| Formula | Space group | Functional | Result |
|---|---|---|---|
| K2MgGeTe4 | I-42m, No. 121 | DFT-HSE06 | computed electronic band gap 1.49 eV |
| TaNb3Ru2 | Amm2, No. 38 | MACE-MPA-0 (machine-learned potential) | bulk modulus B_0 240 GPa |